At the r2SCAN level, K2ZnPbO4 (P2/m) shows a frequency of the lowest Γ-point optical mode (negative values denote imaginary frequencies) of 85.19 cm⁻¹.
At the HSE06 level, YIrGa5 (P4/mmm) shows a frequency of the lowest Γ-point optical mode (negative values denote imaginary frequencies) of 84.06 cm⁻¹.
At the PET-OMat-S (machine-learned potential) level, ZnFe2Y3 (#123) shows a volume per atom of 20.4 Å³ per atom.
At the LDA level, GaInSSe (#156) (-0.75% biaxial strain in the (0001) plane) shows a volume per atom of 23.8 Å³ per atom.
According to HSE06, GaCuLu (#194) has a frequency of the lowest Γ-point optical mode (negative values denote imaginary frequencies) of 61.29 cm⁻¹.
At the PET-MAD-S 1.6+D3(BJ) (machine-learned potential) level, Zn4CdS4Te (#160) shows a formation enthalpy of -0.86 eV per atom.
At the LDA level, GaAlK2Te4 (#121) shows a frequency of the lowest Γ-point optical mode (negative values denote imaginary frequencies) of 63.28 cm⁻¹.
According to rev-vdW-DF2, GaYSe3 (#156) has a polycrystalline shear modulus in the Voigt-Reuss-Hill approximation of 18.78 GPa, a Young's modulus (Voigt–Reuss–Hill average) of 47.54 GPa, a C11 of 79.62 GPa, a C12 of 27.67 GPa and a C13 of 16.87 GPa.